Calculated properties

Calculations on an ordered monolayer of the phosphonic acid C7H9O3P (R-PO(OH)2 → RPO3H* + H*, R = benzyl, H* on a surface anion) on bare monoclinic ZrO2(-111) substrate with r2SCAN+rVV10 on rev-vdW-DF2 geometries (remark: not checked against measurements; a small difference, which magnifies errors; at one density or more, a proton has passed between the heads, so the equation gives their average form; at one density or more, protons moved, so the layer isn't quite the equation's product) yield a differential reaction energy per molecule from 2.25 to 4.51 molecules/nm² (negative = favorable) of -1.9 eV.
Calculations on gaseous Fe(dmbd)(CO)3 (name: tricarbonyl(2,3-dimethylbutadiene)iron) with binary-encounter-Bethe (BEB) theory on Hartree-Fock orbitals with an ωB97M-V threshold (remark: not checked against measurements; its ionization threshold is unsure) yield a total electron impact ionisation cross-section at 50 eV of 21.2 Å², a total electron impact ionisation cross-section at 70 eV of 23.6 Å², a total electron impact ionisation cross-section at 100 eV of 23.9 Å², a total electron impact ionisation cross-section at 200 eV of 20.2 Å², a total electron impact ionisation cross-section at 500 eV of 12.5 Å² and a total electron impact ionisation cross-section at 1000 eV of 7.79 Å².
With LAK on r2SCAN geometries, we obtain for an O atom (bonded to 4 Zn; 3.11 Å from the defect) at an O vacancy holding one H (charge +1; as H on metal; the missing O was bonded to 2 Ga and 2 Zn; nearest metals Ga at 1.8 Å, Ga at 2.1 Å, Zn at 2.4 Å, Zn at 2.4 Å and Zn at 3.5 Å) in amorphous oxide of Ga and Zn in the atomic ratio 1:1 (remark: such values missed their lab check; a learned potential made the glass) an electric quadrupole coupling constant C_Q of the O-17 nucleus of -1.10 MHz.
With r2SCAN+rVV10//rev-vdW-DF2, we obtain for Ni(CO)4 adsorbed on Ni-terminated δ-Ni2Si(100) (axes b < a < c) precovered with 3.8 Cl per nm² (1.05 nm² cell) (remark: the same calculation in rev-vdW-DF2 missed its lab check on clean surfaces; the layer rearranges into a higher form than its reference, and a lower one may exist; it may split as it lands; an adsorbed state may be short-lived) a change in adsorption energy relative to the clean surface (positive = weaker binding) of 0.02 eV.